Ti7Rh(010) surface [Immm, orthorhombic], 11.2 Å thick layer by r2SCAN+D3(BJ)+SOC -> near-Fermi-level density of states (DOS, window half-width ≈ 0.2 eV) 1.395 states/eV per atom
FrBrCl3 [P1, triclinic], neutral Cl-site vacancy (site 1 of 6), 30-atom simulation cell, with respect to the elemental phases by DFT-HSE06 (remark: doubtful: it includes the strain energy of another functional's geometry) -> formation energy E_f 0.9 eV
Ti4AuGaC2 [P-6m2], (11-20) surface, 4.6 Å film by DFT-r2SCAN -> mean NN distance 2.214 angstrom, geometric slab thickness excluding atomic radii 3.407 angstrom, shortest nearest-neighbor distance 1.978 angstrom
Pt2Ni3 [I4/mmm, tetragonal] by optB88-vdW -> near-Fermi-level density of states (DOS, window half-width ≈ 0.2 eV) 1.738 states/eV per atom, spin polarisation in the vicinity of the Fermi level -49.56 %, largest local spin magnetic moment μ_spin 0.645 Bohr magnetons
SrSn2Te3 [P-3m1, trigonal] by DFT (LDA) -> harmonic mean of the directional hole effective masses 0.195 m₀
Al3B5N5P3 [Cm], sheet, 1 layer by optB88-vdW (remark: doubtful) -> ionisation energy 5.1 eV
Y8IrSi15 [P-6m2] by PBEsol+SOC -> near-Fermi-level density of states (DOS, window half-width ≈ 0.4 eV) 0.410 states/eV per atom
AlBiS2(11-20) surface [R-3m, rhombohedral], 8.7 Å thick layer by PET-OMAD-S (machine-learned potential) -> surface energy per unit area 0.5 J m⁻²
MnBiSe2Br [Pnma] by MACE-MPA-0 (machine-learned potential) (remark: not the ground state) -> V/N 27 A^3/atom
HfZr2TiS4O4 [C2, monoclinic] by SCAN (remark: doubtful) -> me* 0.63 m₀
RbCuCl3(100) surface [I4/mmm, tetragonal], 13.6 Å thick layer by HISS -> E_vac − E_CBM 6.5 eV
Ta2WMoSe8 [P1, triclinic], neutral Mo-on-Se antisite defect (site 7 of 8), 24-site supercell by TM -> near-Fermi-level density of states (DOS, window half-width ≈ 0.4 eV) 0.353 states/eV per atom
Sc4AgAl3 [Pmmm, orthorhombic], neutral Ag-on-Al antisite defect (site 1 of 2), 32-site supercell by r2SCAN+SOC -> near-Fermi-level density of states (DOS, window half-width ≈ 0.4 eV) 0.664 states/eV per atom
CdZn5SSe5 [Cm, monoclinic], neutral Zn-site vacancy (site 4 of 5), 36-atom simulation cell, with respect to the elemental phases by DFT-r2SCAN -> formation energy E_f 3.8 eV
Li2MgZnN2 [R3m, rhombohedral] by DFT (LDA) -> average ε∞ 5.755, directionally averaged long-wavelength refractive index 2.399
Cr12IrRh3 [Fm-3, cubic] by DFT-r2SCAN -> near-Fermi-level density of states (DOS, window half-width ≈ 0.4 eV) 1.366 states/eV per atom, Cr3Ir–Cr3Rh mixing energy (Pm-3n endmembers as reference) -0.765 meV/atom
Mn2CoGe [F-43m, cubic], Bi on the Co site, 1/8 substitution by DFT-PBEsol (remark: doubtful) -> ΔE_sub 5.6 eV
Li2Ba2ThS5(100) surface [C2/m, monoclinic], 12.0 Å thick layer by DFT-r2SCAN -> surface energy per unit area 0.5 J m⁻²
Pb7GaSn [P312] by DFT-HSE06 -> theoretical energy gap 0.0 eV
chalcopyrite-type CuPN2, Pt on the Cu site, 1/8 substitution by r2SCAN+rVV10 (remark: doubtful: it includes the strain energy of another functional's geometry) -> ΔE_sub 2.8 eV
Mo3Al8 [C2/m, monoclinic], Au on the Al site (site 4 of 4), 1/24 substitution by DFT-r2SCAN -> ΔE_sub 1.7 eV
inverse Heusler Mn2CoGa(110) surface [F-43m, cubic], 8.0 Å thick layer by DFT-PBEsol (remark: doubtful) -> mean NN distance 2.394 angstrom, geometric slab thickness excluding atomic radii 6.718 angstrom, shortest nearest-neighbor distance 2.344 angstrom
In6GaSn2 [C2/m, monoclinic], neutral Ga-on-In antisite defect (next to 9 In and 2 Sn), 27-site supercell by DFT-PBEsol -> near-Fermi-level density of states (DOS, window half-width ≈ 0.4 eV) 0.462 states/eV per atom
Ru4Ta3NbC6 [P1, triclinic] by HSEsol -> near-Fermi-level density of states (DOS, window half-width ≈ 0.4 eV) 0.279 states/eV per atom